* hexagonal Pd3In (P63/mmc, #194), (0001) face, 15.9 Å film: PBEsol+DMFT calculated band gap 0.00 eV